With PBE, we obtain for Na5LiF6 (C2/m) a unit cell dimension a of 16.92 angstrom, a lattice constant b of 3.254 angstrom, a unit cell dimension c of 5.643 angstrom, a mass density of 2.675 g/cm3, a mean nearest-neighbour (NN) spacing of 2.263 angstrom and an interaxial angle β in the conventional cell of 109.4 °.

With PBE, we obtain for Y2Sc3InN6 (Cm) (-1.2% biaxial strain in the (001) plane) a unit cell dimension a of 14.28 angstrom, a lattice constant b of 3.276 angstrom, a unit cell dimension c of 6.666 angstrom, a mass density of 5.594 g/cm3, a mean nearest-neighbour (NN) spacing of 2.273 angstrom and a min. Sc–1NN distance of 2.243 angstrom.